Computed values

crystal  case  method  result
pair of neutral Fe and Bi atoms in vacuum  lowest-energy electronic state found  scalar-relativistic r2SCAN  highest occupied orbital eigenvalue ε_H at 0.35 Å -3.64 eV; highest occupied orbital eigenvalue ε_H at 0.4 Å -3.36 eV; highest occupied orbital eigenvalue ε_H at 0.45 Å -3.54 eV; highest occupied orbital eigenvalue ε_H at 0.5 Å -3.45 eV; highest occupied orbital eigenvalue ε_H at 0.6 Å -4.12 eV; highest occupied orbital eigenvalue ε_H at 0.7 Å -4.42 eV
pair of neutral Ge and Pt atoms in vacuum  lowest-energy electronic state found  scalar-relativistic r2SCAN  highest occupied orbital eigenvalue ε_H at 0.8 Å -4.82 eV; highest occupied orbital eigenvalue ε_H at 0.9 Å -5.05 eV; highest occupied orbital eigenvalue ε_H at 1 Å -4.88 eV; highest occupied orbital eigenvalue ε_H at 1.1 Å -4.18 eV; highest occupied orbital eigenvalue ε_H at 1.2 Å -4.19 eV; highest occupied orbital eigenvalue ε_H at 1.3 Å -4.69 eV
isolated La⁰–La⁰ atom pair  lowest-energy electronic state found  scalar-relativistic r2SCAN  highest occupied orbital eigenvalue ε_H at 0.35 Å -2.59 eV; highest occupied orbital eigenvalue ε_H at 0.4 Å -3.16 eV; highest occupied orbital eigenvalue ε_H at 0.45 Å -2.47 eV; highest occupied orbital eigenvalue ε_H at 0.5 Å -2.74 eV; highest occupied orbital eigenvalue ε_H at 0.6 Å -2.69 eV; highest occupied orbital eigenvalue ε_H at 0.7 Å -3.69 eV
pair of neutral Co and Cs atoms in vacuum  lowest-energy electronic state found  scalar-relativistic r2SCAN  highest occupied orbital eigenvalue ε_H at 1.3 Å -4.82 eV; highest occupied orbital eigenvalue ε_H at 1.4 Å -3.98 eV; highest occupied orbital eigenvalue ε_H at 1.5 Å -3.36 eV; highest occupied orbital eigenvalue ε_H at 1.6 Å -2.91 eV; highest occupied orbital eigenvalue ε_H at 1.8 Å -3.00 eV; highest occupied orbital eigenvalue ε_H at 2 Å -3.19 eV
an isolated pair of neutral Cd and Cs atoms  lowest electronic state found  scalar-relativistic r2SCAN  highest occupied orbital eigenvalue ε_H at 2.4 Å -1.93 eV; highest occupied orbital eigenvalue ε_H at 2.6 Å -1.81 eV; highest occupied orbital eigenvalue ε_H at 2.8 Å -1.72 eV; highest occupied orbital eigenvalue ε_H at 3 Å -2.20 eV; highest occupied orbital eigenvalue ε_H at 3.25 Å -2.22 eV; highest occupied orbital eigenvalue ε_H at 3.5 Å -2.25 eV
pair of neutral Mn and Cu atoms in vacuum  lowest-energy electronic state found  scalar-relativistic r2SCAN  highest occupied orbital eigenvalue ε_H at 0.25 Å -6.53 eV; highest occupied orbital eigenvalue ε_H at 0.3 Å -4.20 eV; highest occupied orbital eigenvalue ε_H at 0.35 Å -4.01 eV; highest occupied orbital eigenvalue ε_H at 0.4 Å -6.35 eV; highest occupied orbital eigenvalue ε_H at 0.45 Å -5.29 eV; highest occupied orbital eigenvalue ε_H at 0.5 Å -4.57 eV
pair of neutral Rh and Ir atoms in vacuum  lowest-energy electronic state found  scalar-relativistic r2SCAN  highest occupied orbital eigenvalue ε_H at 0.9 Å -4.57 eV; highest occupied orbital eigenvalue ε_H at 1 Å -4.42 eV; highest occupied orbital eigenvalue ε_H at 1.1 Å -4.36 eV; highest occupied orbital eigenvalue ε_H at 1.2 Å -4.08 eV; highest occupied orbital eigenvalue ε_H at 1.3 Å -4.02 eV; highest occupied orbital eigenvalue ε_H at 1.4 Å -4.05 eV
pair of neutral Sc and Bi atoms in vacuum  lowest-energy electronic state found  scalar-relativistic r2SCAN  highest occupied orbital eigenvalue ε_H at 2.2 Å -4.51 eV; highest occupied orbital eigenvalue ε_H at 2.4 Å -4.33 eV
pair of neutral Zn and Sr atoms in vacuum  lowest-energy electronic state found  scalar-relativistic r2SCAN  highest occupied orbital eigenvalue ε_H at 1.2 Å -3.31 eV; highest occupied orbital eigenvalue ε_H at 1.3 Å -3.26 eV; highest occupied orbital eigenvalue ε_H at 1.4 Å -3.17 eV; highest occupied orbital eigenvalue ε_H at 1.5 Å -3.07 eV; highest occupied orbital eigenvalue ε_H at 1.6 Å -2.95 eV; highest occupied orbital eigenvalue ε_H at 1.8 Å -2.68 eV
pair of neutral S and Ga atoms in vacuum  lowest-energy electronic state found  scalar-relativistic r2SCAN  highest occupied orbital eigenvalue ε_H at 0.2 Å -4.61 eV; highest occupied orbital eigenvalue ε_H at 0.25 Å -3.93 eV; highest occupied orbital eigenvalue ε_H at 0.3 Å -2.87 eV; highest occupied orbital eigenvalue ε_H at 0.35 Å -3.08 eV; highest occupied orbital eigenvalue ε_H at 0.4 Å -3.63 eV; highest occupied orbital eigenvalue ε_H at 0.45 Å -3.20 eV
pair of neutral Ne and Al atoms in vacuum  lowest-energy electronic state found  scalar-relativistic r2SCAN  highest occupied orbital eigenvalue ε_H at 2.6 Å -3.24 eV; highest occupied orbital eigenvalue ε_H at 2.8 Å -3.27 eV; highest occupied orbital eigenvalue ε_H at 3 Å -3.29 eV
pair of neutral Sc and Ga atoms in vacuum  lowest-energy electronic state found  scalar-relativistic r2SCAN  highest occupied orbital eigenvalue ε_H at 0.2 Å -4.02 eV; highest occupied orbital eigenvalue ε_H at 0.25 Å -5.01 eV; highest occupied orbital eigenvalue ε_H at 0.3 Å -5.35 eV; highest occupied orbital eigenvalue ε_H at 0.35 Å -4.72 eV; highest occupied orbital eigenvalue ε_H at 0.4 Å -5.05 eV; highest occupied orbital eigenvalue ε_H at 0.45 Å -5.00 eV
an isolated pair of neutral Lu and Pt atoms  lowest electronic state found  scalar-relativistic r2SCAN  highest occupied orbital eigenvalue ε_H at 1.6 Å -3.40 eV; highest occupied orbital eigenvalue ε_H at 1.8 Å -3.54 eV; highest occupied orbital eigenvalue ε_H at 2 Å -3.75 eV
pair of neutral As and Lu atoms in vacuum  lowest-energy electronic state found  scalar-relativistic r2SCAN  highest occupied orbital eigenvalue ε_H at 0.8 Å -4.20 eV; highest occupied orbital eigenvalue ε_H at 0.9 Å -3.26 eV; highest occupied orbital eigenvalue ε_H at 1 Å -3.91 eV; highest occupied orbital eigenvalue ε_H at 1.1 Å -3.99 eV; highest occupied orbital eigenvalue ε_H at 1.2 Å -3.51 eV; highest occupied orbital eigenvalue ε_H at 1.3 Å -4.11 eV
pair of neutral Ar and Hg atoms in vacuum  lowest-energy electronic state found  scalar-relativistic r2SCAN  highest occupied orbital eigenvalue ε_H at 3.5 Å -6.93 eV
an isolated pair of neutral Sc and Co atoms  lowest electronic state found  scalar-relativistic r2SCAN  highest occupied orbital eigenvalue ε_H at 0.2 Å -2.15 eV; highest occupied orbital eigenvalue ε_H at 0.25 Å -5.55 eV; highest occupied orbital eigenvalue ε_H at 0.3 Å -5.40 eV; highest occupied orbital eigenvalue ε_H at 0.35 Å -4.98 eV; highest occupied orbital eigenvalue ε_H at 0.4 Å -4.82 eV; highest occupied orbital eigenvalue ε_H at 0.45 Å -4.09 eV